Simulation summary

KIr(HF2)F4 (P1) | DFT (r2SCAN) | Ir spin moment magnitude (with SOC): 0.37 μB | net spin moment μS from a spin-orbit calculation: 0.76 μB per formula unit